Calculated properties

crystal & case & functional & remark & result \\
\hline
a-InGaZnO$_4$ at a low density of 5.24 g/cm³ & O atom (bonded to 1 In, 2 Ga and 1 Zn at 1.87 to 2.37 Å), melt-quench model no. 6, without defects & r2SCAN meta-GGA & such values missed their lab check; a learned potential made the glass; the sign means little, as η is near 1 & NQCC C_Q for ¹⁷O 2.71 MHz; asymmetry η$_Q$ of the quadrupole coupling tensor 0.97 \\
amorphous SiO$_2$ surface bearing 4.1 OH groups per nm² & inhibitor layer of CF3COOH (bound by CF3COOH + OH* → C2O2F3* + H2O), surface cell area 1.45 nm², 0.7 molecules nm⁻² & r2SCAN+rVV10 & one patch of a glass that a learned potential made; the slab has a lower form & average O-Si bond length to the surface 1.67 Å; mean Bader (QTAIM) charge of a molecule's largest adsorbed fragment -0.86 e; change in surface dipole moment per simulation cell from the uninhibited surface (positive when its positive end faces outward) -0.33 e Å \\